{"compound": "TiPtS₂Te₂", "space_group": "P2/m", "method": "rev-vdW-DF2", "electronic DOS in a window of about ±0.2 eV centered on the Fermi energy [states/eV per atom]": 0.381}
{"compound": "LuPt2Al", "space_group": "Fm-3m", "method": "r²SCAN+SOC", "electronic DOS in a window of about ±0.2 eV centered on the Fermi energy [states/eV per atom]": 0.409, "average v_F [10⁵ m/s]": 8.002}
{"compound": "Au₄Ga", "space_group": "I4̄2m", "method": "v2-sregTM", "electronic DOS in a window of about ±0.2 eV centered on the Fermi energy [states/eV per atom]": 0.375}
{"compound": "Gd₃Co₂Zn", "space_group": "P4/mmm", "method": "r2SCAN", "electronic DOS in a window of about ±0.2 eV centered on the Fermi energy [states/eV per atom]": 0.662, "spin polarisation near the Fermi level [%]": 5.36, "Voigt–Reuss–Hill shear modulus [GPa]": 37.54, "Hill-averaged Young's modulus [GPa]": 94.73, "elastic constant C11 [GPa]": 118.7, "elastic constant C12 [GPa]": 30.29}